DFT results

cubic Ti1 W3(1 1 0) [Fm-3m, No. 225], 4.4 Å film / EAM (force field) / surface energy per unit area 2.1 J m⁻²